Calculated properties

monoclinic hafnium dioxide, interstitial H neighboring Nb on the Hf site, charge 0, C1 symmetry
functional: PBEsol at r2SCAN's lattice
bond length H-Nb (at the defect): 1.738 Å

monoclinic zirconium oxide, interstitial H neighboring Nb on the Zr site, charge 0, C1 symmetry
functional: PBEsol at r2SCAN's lattice
bond length H-Nb (at the defect): 1.746 Å